First-principles data

crystal & case & functional & remark & E_def,surf [eV] & distortion energy of the adsorbate, E_dist,ads [eV] & interaction energy of the deformed adsorbate and surface [eV] & E_ads,nl (nonlocal dispersion part of the adsorption energy) [eV] \\
\hline
ZnEt2 adsorbed on AlN(0001), with OH on three in four of the top Al atoms and H2O on the rest & undissociated, 1.00 molecules/nm² & r2SCAN+rVV10 & the slab has an unscreened polarization field; the surface is metastable, as it has a lower form & 0.66 & 0.88 & -2.35 & -0.41 \\
acetylacetone (enol) adsorbed on β-Si3N4(0001) with 6.0 Si-H and 6.0 NH per nm² & undissociated, 0.67 molecules/nm² & r2SCAN+rVV10 & - & 0.02 & 0.01 & -0.60 & -0.32 \\
CoCp(CO)2 adsorbed on amorphous HfO2 with 6.7 F per nm² & undissociated, 0.84 molecules/nm² & r2SCAN+rVV10 & one small patch, and a learned potential made the glass; the surface is metastable, as it has a lower form & 0.34 & 0.03 & -1.67 & -0.64 \\
SiMe3(NMe2) adsorbed on Si(100)-(2×1), with one Br on each dimer atom & undissociated, 0.85 molecules/nm² & r2SCAN+rVV10 & - & 0.00 & 0.00 & -0.54 & -0.35 \\